Computed values

Compound, Symmetry, Theory, Calculated band gap [eV]
Cd5 S2 Se2 Te1, #119, r2SCAN, 0.92